Computed values

Within r2SCAN on HSE06 geometries, the Nb_Hf–Sr_Hf pair in m-HfO2 (charge -2, spin 1/2, about C1 symmetry, nucleus: O with 3 Hf at 2.06 to 2.31 Å and 1 Nb at 2.32 Å, 2.32 Å from the atom with the most spin) is found to have a Voronoi atomic spin population ρ of 0.028 electrons.

Within PBEsol on HSE06 geometries, the B_Si–Mg_Si pair in 4H-SiC (4H polytype, charge -2, spin 1/2, on the quasi-cubic site of Si and the quasi-cubic site of Si, about C1 symmetry, nucleus: Si with 4 C at 1.87 to 1.90 Å, 4.36 Å from the atom with the most spin) is found to have a Voronoi atomic spin population ρ of 0.013 electrons.

A gold substitutional next to vanadium in an interstitial position in Si (charge +2, spin 1, about C2v symmetry, nucleus: V with 9 Si at 2.45 to 2.77 Å and 1 Au at 2.75 Å, part of the defect and with the most spin) was studied in DD-PBE0 on HSE06 geometries, where its Voronoi atomic spin population ρ equals 1.820 electrons.

The Mg_Zr–Vac_O pair in monoclinic ZrO2 (charge -1, spin 1/2, on the O site with 3 Zr at a mean 2.09 Å, about C1 symmetry, nucleus: Zr with 6 O at 2.04 to 2.26 Å, with the most spin) was studied in PBEsol on HSE06 geometries, where its Voronoi atomic spin population ρ equals 0.337 electrons.

The C_O–Y_Hf pair in HfZrO4 [#7] (polar orthorhombic phase, Hf and Zr in alternate (001) planes, charge 0, spin 1/2, on the O site with 2 Hf and 2 Zr at a mean 2.19 Å, about C1 symmetry, nucleus: O with 2 Zr at 1.99 to 2.15 Å and 1 Y at 2.25 Å, 2.62 Å from the atom with the most spin) was studied in r2SCAN on HSE06 geometries (remark: this charge is never the stable one), where its Voronoi atomic spin population ρ equals 0.036 electrons.